DFT results

When substitutional Ga on an Al site near the amorphous Al₂O₃/amorphous InGa₃Zn₂O₈ interface (distance to interface 2 = 2.0 Å, in a-Al₂O₃, O coordination number 4) is calculated with r²SCAN (remark: one site in one model; one charge is only metastable; the glass itself may hold the carrier; the same calculation in HSE06 missed its lab check), the E(+1/0) − E_V, with E_V of amorphous InGa₃Zn₂O₈ is 0.13 eV.